Computed values

r²SCAN gives BiCaTeSeBr (space group C2/m, #12) a directionally averaged hole effective mass (harmonic mean) of 1.449 m_e and an excess enthalpy over a mechanical mixture of C2/m CaBiSe2Br and C2/m CaBiTe2Br of -1.367 meV atom⁻¹.